| Crystal | Symmetry | Functional | Debye temperature Θ_D from the average sound velocity [K] |
|---|---|---|---|
| TiTaNbMo6 | Fmm2 | PBEsol | 393.5 |
| Cu₃Pd₅Sn₃ | Cm, #8 | PET-OMat-S (machine-learned potential) | 219.6 |
| ordered Mg₀.₂₅Cd₀.₅Zn₀.₂₅Se | P3m1, #156 | PBEsol | 204.1 |
| TiAlV2C4 | C2/m | PBEsol | 964.9 |
| Lu₂ZrTiO₇ | Imma, #74 | MACE-MPA-0 (machine-learned potential) | 511.8 |
| Hf3Zr3CoIn2 | P-62m | PET-OMat-S (machine-learned potential) | 270.7 |
| ScZr₂P | Cmcm, #63 | PBEsol | 364.5 |
| MgGaAlSe₂S₂ | C2, #5 | PET-MAD-S 1.6 (machine-learned potential) | 300.6 |
| ScAuIn | P-6m2 | PBEsol | 247.7 |
| PbZnCd₂SSe₃ | Pm, #6 | PET-OMAD-S (machine-learned potential) | 124.0 |
| ordered HfTi₂Si₀.₅Ge₀.₅O₈ | Immm, #71 | SevenNet-0 (machine-learned potential) | 629.0 |
| FeAu₅ | C2/m, #12 | EAM (force field) | 193.9 |